compound, space group, theory, remark, net spin moment [Bohr magnetons per atom]
Heusler AlTiRu₂, "Fm3̄m, No. 225", r²SCAN, -, 0.00
hexagonal Ti₄Y₂Ba₆O₁₇, "P6₃/mmc, No. 194", r²SCAN, -, 0.00
hexagonal dibarium titanate, "P6₂22, No. 180", r²SCAN, -, 0.00
tetragonal Mn₂MgSr₂As₂O₂, "I4/mmm, No. 139", r²SCAN, -, 0.00
tetragonal Co₂ZrSi₂, "I4/mmm, No. 139", r²SCAN, -, 0.00
Zn2Mn3Cr4SbSe3S5, P31m, r²SCAN, the magnetic order is undecided, 1.67
orthorhombic Ni₃CoFe₂Mn₃, "Cmmm, No. 65", r²SCAN, -, 2.40
tetragonal Ni₂YSi₂, "P4/nmm, No. 129", r²SCAN, -, 0.00
orthorhombic Ti₃Si, "Pnma, No. 62", r²SCAN, -, 0.00
cubic Zr₆ScN₈, "Fm3̄m, No. 225", r²SCAN, -, 0.00
orthorhombic NiMoTaB₂, "Imm2, No. 44", r²SCAN, -, 0.00
tetragonal CdSrSbF, "P4/nmm, No. 129", r2SCAN+rVV10, -, 0.00
cubic Cd₂Bi₂O₇, "Fd3̄m, No. 227", r²SCAN, -, 0.00
hexagonal OsTa₄C₃, "P6₃/mmc, No. 194", r²SCAN, -, 0.00
Mn2FeB2, Pmmn, r²SCAN, -, 1.34
trigonal Ti₃Al₁₃O₂₁, "P3̄, No. 147", r²SCAN, -, 0.01
tetragonal Cu₂CaO₄, "I4₁/a, No. 88", r²SCAN, -, 0.00
Ta8CoSi3, P4/nnc, r²SCAN, the magnetic order is undecided, 0.00
trigonal indium tellurate, "P321, No. 150", r2SCAN+rVV10, -, 0.00
tetragonal CuSrSF, "P4/nmm, No. 129", r²SCAN, -, 0.00
tetragonal GaTi₂N, "P4/nmm, No. 129", r²SCAN, -, 0.00
tetragonal AlGaZn₂BeIr₅, "P4mm, No. 99", r²SCAN, -, 0.00
orthorhombic ZrLa₂K₂O₆, "Cmcm, No. 63", r²SCAN, -, 0.00
hexagonal Ba₅Sb₃Br, "P6₃/mcm, No. 193", r2SCAN+rVV10, -, 0.00